Task: estimate the r²SCAN result for an atomically thin sheet of WPI (in-plane strain: -3%, biaxial).
Answer: calculated bandgap 0.0 eV

Task: estimate the PBEsol result for Fe$_{3}$GaN (No. 221).
Answer: frequency of the lowest Γ-point optical mode (negative values denote imaginary frequencies) 155.2 cm⁻¹

Task: estimate the r²SCAN+SOC result for Ta$_{2}$Br (No. 12) (at the lattice parameters of Ta$_{2}$Cl).
Answer: D(E) averaged from about 0.2 eV below to about 0.2 eV above E$_{F}$ 0.665 states/eV per atom and ⟨v$_{F}$⟩ 4.027 10⁵ m/s

Q: What does rSCAN give for ordered InTe$_{0.25}$Se$_{0.25}$S$_{0.5}$ (No. 6) (remark: doubtful: it includes the strain energy of another functional's geometry)?
A: The formation energy from the elements is -0.6 eV atom⁻¹.

Task: estimate the PBEsol result for Cs$_{3}$ZnBr$_{5}$ (No. 140) (-1.5% (001) biaxial strain).
Answer: volume 37 Å³/atom

Q: What does r²SCAN give for Au3Cu3Sn5Bi (P3m1) (+0.8% biaxial strain in the (0001) plane)?
A: The strain component in the direction normal to (0001) is -0.548 %.

Task: estimate the PBEsol result for Cd$_{2}$YNbO$_{6}$ (No. 225).
Answer: formation energy from the elements -2.0 eV atom⁻¹

Task: estimate the r²SCAN result for tetragonal Ruddlesden-Popper Sr$_{3}$Hf$_{2}$O$_{7}$ (+1.6% (001) biaxial strain).
Answer: cell parameter a 4.173 Å, c-axis length 20.72 Å, crystal density 6.734 g/cc, mean NN distance 2.194 Å, shortest Hf–X distance (X in the first shell) 2.052 Å and maximum distance from Hf to its first-shell neighbors 2.087 Å

Q: What does PBE+D3(BJ) give for Hf$_{2}$ZrSe$_{5}$Te (No. 8) (+1.5% (100) biaxial strain)?
A: The volume is 26 Å³/atom.

Task: estimate the r²SCAN result for LaMnZn$_{2}$ (No. 123).
Answer: D(E) averaged from about 0.2 eV below to about 0.2 eV above E$_{F}$ 0.724 states/eV per atom, ⟨v$_{F}$⟩ 4.093 10⁵ m/s, spin polarization near the Fermi level -5.22 % and maximum atom-resolved spin moment 3.962 Bohr magnetons

Task: estimate the r²SCAN result for an atomically thin sheet of indium monoselenide.
Answer: calculated E$_{g}$^dir 1.909 eV

Task: estimate the PBEsol result for 15R-silicon carbide (No. 160) (applied [0001]–[11-20] shear of +1.5%) (remark: doubtful).
Answer: average electron effective mass 0.35 mₑ
In the lab, unstrained SiC (15R, R3m) shows an electron mass of 1 m_e.